DFT results

Pr2Ni3Ge2Si3 [No. 72] was studied in PBE, where its lattice constant a equals 9.692 angstrom, its unit cell dimension b equals 11.69 angstrom and its cell length c equals 5.869 angstrom.
Within r²SCAN, rocksalt indium(III) nitride [No. 225] is found to have a heat of formation of 0.07 eV atom⁻¹. As measured, InN (wurtzite, P63mc) has a formation enthalpy of -21 kJ/mol, or -0.109 eV/atom (298 K).
CeRhIn5 [P4/mmm] (-3.6% biaxial strain in the (001) plane) was studied in PBE, where its magnetic moment per atom equals 0.12 μB per atom.
ScIn2GaO6 [No. 146] was studied in PBEsol (remark: without LO-TO splitting), where its highest optical phonon frequency at Γ equals 617 cm⁻¹.
Within PBE, Li2TaNbO6 [No. 5] (+0.5% axial strain in the [010] direction) (remark: doubtful) is found to have an electron effective mass of 3.94 m₀.
Within PBEsol, GaAl2B3N6 [P3m1] is found to have an electron effective mass of 0.59 m₀.
LiPdIn2 [No. 225] was studied in LAK, where its cell volume per atom equals 18.8 A^3/atom.
Ba2NbZrO6 [No. 123] ((100) plane strained biaxially by -4.5%, remaining dimensions unchanged) was studied in PBEsol (remark: doubtful), where its E_strain equals 90.14 meV per atom.